Simulation summary

Q: What does PBEsol give for AlSc2Hf (space group P4/mmm)?
A: The elastic-constant Debye temperature TD is 353.5 K.

Q: What does MACE-MPA-0 (machine-learned potential) give for monoclinic Ba1 Ca1 S4 (space group P2/c)?
A: The elastic-constant Debye temperature TD is 216.5 K.

Q: What does PBEsol give for CaLaS2 (space group P4/mmm)?
A: The elastic-constant Debye temperature TD is 370.5 K.

Task: estimate the PBEsol result for hexagonal Cd1 Cs1 P1 (space group P63/mmc).
Answer: elastic-constant Debye temperature TD 211.9 K